Computed values

Crystal; Space group; Case; Functional; Remark; Result
CsMnFeO6; P312; -; PBEsol+DMFT; -; "largest local d moment surviving at long times in the paramagnet 2.367 μB; highest instantaneous on-site magnetic moment of the d electrons 2.784 μB"
Na2MgTiS4; I-42m; -; HSE; -; "calculated lowest direct band-gap energy E_dir 2.905 eV; hole effective mass (harmonic mean over directions) 0.879 mₑ"
Pt2Al; Pmma; +1.5% biaxial strain in the (001) plane; r²SCAN; -; "DOS near EF (about ±0.4 eV) 0.250 states/eV per atom; E(ε) − E(0) 7.626 meV/atom; average in-plane stress (σxx + σyy)/2 (tensile > 0) 5.394 GPa"
TaNiGa2; P4/mmm; -; PET-OMat-S (machine-learned potential); without LO-TO splitting; ω_max(Γ) 239 cm^-1
ordered As2S1.5Te1.5; -; freestanding sheet, +1.5% biaxial strain in its plane; DFT-LDA; -; "hole effective mass (harmonic mean over directions) 0.592 mₑ; E(ε) − E(0) 2.786 meV/atom; mean in-plane 2D stress (positive = tensile) 1.148 N/m"
ordered MgS0.125Se0.875; P3m1; -3% biaxial strain in the (0001) plane; HSE; -; calculated energy band gap 3.66 eV
MnCo3Pt2Ni2; P-4m2; -; r2SCAN+rVV10; -; "DOS near EF (about ±0.2 eV) 0.576 states/eV per atom; spin polarization P close to the Fermi level -51.44 %; largest local spin magnetic moment μ_spin 3.768 μB"
Bi3CuSiSe7; P63; -; PET-MAD-S 1.6+D3(BJ) (machine-learned potential); -; average volume per atom 25.2 Å³ per atom
Mn2Pd3Al; P4mm; -; mBEEF; doubtful: it includes the strain energy of another functional's geometry; enthalpy of formation -0.55 eV/atom
BaSrRhGe; R3m; -; PBEsol+DMFT; -; "largest local d moment surviving at long times in the paramagnet 0.081 μB; highest instantaneous on-site magnetic moment of the d electrons 1.076 μB; quasiparticle mass renormalisation 1.045"
Zr4SiN5; R-3m; -; WC; doubtful: it includes the strain energy of another functional's geometry; enthalpy of formation -1.48 eV/atom
LaAu2Cu2; I4/mmm; -; r²SCAN; -; enthalpy of formation -0.41 eV/atom